CH<sub>3</sub>NC(CH<sub>2</sub>)N(a) → CH<sub>2</sub>CN(a) + CH<sub>3</sub>N(a) at the Al-terminated RuAl(100) surface by rev-vdW-DF2 → r(C···N) of the scissile bond in the transition structure 2.07 angstrom, abs(ν<sub>imag</sub>) at the TS, rigid slab 251 cm-1, Q<sub>ads</sub>^TS (Bader, net) -2.43 e, E<sub>ZPE</sub>(TS) − E<sub>ZPE</sub>(IS) -0.10 eV
dissociation step *CHNH → *CH + *NH on the (111) facet of NiSi terminated by both Ni and Si by rev-vdW-DF2 → r(C···N) of the scissile bond in the transition structure 2.16 angstrom, abs(ν<sub>imag</sub>) at the TS, rigid slab 430 cm-1, Q<sub>ads</sub>^TS (Bader, net) -2.18 e, E<sub>ZPE</sub>(TS) − E<sub>ZPE</sub>(IS) -0.10 eV
decomposition of adsorbed CH<sub>2</sub>NH<sub>2</sub> to adsorbed CH<sub>2</sub> and adsorbed NH<sub>2</sub> on the Ru(10-15) surface by rev-vdW-DF2 → r(C···N) of the scissile bond in the transition structure 2.08 angstrom, abs(ν<sub>imag</sub>) at the TS, rigid slab 439 cm-1, Q<sub>ads</sub>^TS (Bader, net) -0.37 e, E<sub>ZPE</sub>(TS) − E<sub>ZPE</sub>(IS) -0.13 eV
CNH<sub>2</sub>(a) → NH<sub>2</sub>(a) + C(a) on the molybdenum (111) surface by rev-vdW-DF2 → r(C···N) of the scissile bond in the transition structure 2.07 angstrom, abs(ν<sub>imag</sub>) at the TS, rigid slab 339 cm-1, Q<sub>ads</sub>^TS (Bader, net) -1.30 e, E<sub>ZPE</sub>(TS) − E<sub>ZPE</sub>(IS) -0.10 eV